CeAc2UN4 in P2/m was studied in r²SCAN, where its Ce spin moment magnitude (with SOC) equals 0.54 μB and its U spin moment magnitude (with SOC) equals 0.72 μB.

CsRbCl2F2 in #107 was studied in r²SCAN, where its electron effective mass in the ab plane equals 6.0 mₑ and its electron effective mass along c equals 1.7 mₑ.

Within r²SCAN, Sr2Au4Ge3Bi in #115 is found to have a maximum ρλ over the transport axes of 24.8 ×10⁻¹⁶ Ω m².

NbNi3Ga2 in #123 was studied in r²SCAN, where its density of states at the Fermi level equals 0.68 per eV per atom.